First-principles data

* LaGaSi (P63/mmc): DFT (r2SCAN) Vzz(Ga) -1.94 ×10²¹ V/m², asymmetry parameter η of the Ga EFG tensor 0.00, magnitude of the Ga quadrupole coupling constant 8.02 MHz, highest-frequency Ga NQR line 4.01 MHz, Vzz(Si) -2.38 ×10²¹ V/m², asymmetry parameter η of the Si EFG tensor 0.00